| formula | system | functional | remark | result |
|---|---|---|---|---|
| the reaction CCHCHCCHC* → CCHCHC* + CHC* on Rh(111) precovered with 4.0 N per nm² | 1.01 nm² cell | r2SCAN+rVV10//rev-vdW-DF2 | not checked against measurements; the layer rearranges into a higher form than its reference, and a lower one may exist; the slab's lower magnetic state isn't used | ΔE<sub>r</sub> (each adsorbed species calculated separately) 0.50 eV |
| the reaction Ta((CH3)3CN)(N(CH3)2)(NH2)* → Ta((CH3)3CN)(NH2)* + N(CH3)2* on N-terminated ε-TaN(10-11) | - | optB88-vdW//rev-vdW-DF2 | this method puts whole depositions too far uphill | ΔE<sub>r</sub> (each adsorbed species calculated separately) -0.06 eV |
| the reaction MoCp(CO)2* → MoCp(CO)* + CO* on Mo(110) | - | RPBE//rev-vdW-DF2 | this method puts whole depositions too far uphill; close to its periodic image, so may depend on the cell's size | ΔE<sub>r</sub> (each adsorbed species calculated separately) 1.12 eV |
| SiCl* dissociation to Cl* and Si* on the Ni(111) surface | - | RPBE//rev-vdW-DF2 | not checked against measurements | ΔE<sub>r</sub> (each adsorbed species calculated separately) 0.39 eV |
| reaction Co(iPr-amd)2* → Co(CH3CH(CH2)NC(CH3)NCH(CH3)CH3)(iPr-amd)* + H* on Al/Co-terminated CoAl(110) | iPr-amd: N,N'-diisopropylacetamidinate | rev-vdW-DF2 | this method puts whole depositions too far uphill; the program warned about an electronic state | ΔE<sub>r</sub> (each adsorbed species calculated separately) -1.08 eV |
| amorphous SiO<sub>2</sub> with 4.1 OH/nm² | reaction O-H* + Mo(PhEt)2 → O-Mo(PhEt)(PhEt·H)* (Mo(PhEt)2 = bis(ethylbenzene)molybdenum), 1.45 nm² supercell | optB88-vdW//r2SCAN+rVV10 | not checked against measurements; one patch of a glass that a learned potential made; the slab has a lower form | ΔE<sub>rxn</sub> (separated reactants → adsorbed products, surface annealed) -1.49 eV |
| SiCl<sub>2</sub>CH<sub>3</sub>* decomposition to CH<sub>3</sub>* + SiCl<sub>2</sub>* on an Ni-terminated δ-Ni<sub>2</sub>Si(100) slab with axes labelled so that b < a < c | - | RPBE//rev-vdW-DF2 | not checked against measurements | ΔE<sub>r</sub> (each adsorbed species calculated separately) 0.54 eV |
| the reaction Ru(EtCp)* → Ru(cyclo[C(CH2CH2)CHCHCHCH])* + H* on Ru(10-11) | - | optB88-vdW//rev-vdW-DF2 | this method puts whole depositions too far uphill | ΔE<sub>r</sub> (each adsorbed species calculated separately) -0.09 eV |
| chlorine loss from adsorbed SiH<sub>2</sub>Cl<sub>2</sub> (SiH<sub>2</sub>Cl<sub>2</sub>* → SiH<sub>2</sub>Cl* + Cl*) on the Si/Ti-terminated C54-TiSi<sub>2</sub>(131) slab with bulk axes a < b < c | - | rev-vdW-DF2 | not checked against measurements | ΔE<sub>r</sub> (each adsorbed species calculated separately) -1.15 eV |
| amorphous Al<sub>2</sub>O<sub>3</sub> with 7.2 OH/nm² | reaction Mo(CO)6 → Mo(CO)5* + CO at a full inhibitor layer of ethanol (bound by EtOH + OH* → C2H5O* + H2O; 5.4 per nm²), less one molecule per cell,, 1.11 nm² supercell | optB88-vdW//r2SCAN+rVV10 | not checked against measurements; one patch of a glass that a learned potential made; the separated products may be too high; the slab has a lower form | reaction energy between isolated reactants and isolated products 1.92 eV |
| WOCl<sub>4</sub>* + AlH<sub>3</sub>* → AlH<sub>3</sub>Cl* + WOCl<sub>3</sub>* on W(110) | - | r2SCAN+rVV10//rev-vdW-DF2 | this method puts whole depositions too far uphill | ΔE<sub>r</sub> (each adsorbed species calculated separately) -1.25 eV |
| CH<sub>2</sub>CC(O)CHCCC* + O* -> CHCC(O)CHCCC* + OH* on Ir (211) | - | RPBE//rev-vdW-DF2 | not checked against measurements | ΔE<sub>r</sub> (each adsorbed species calculated separately) -0.13 eV |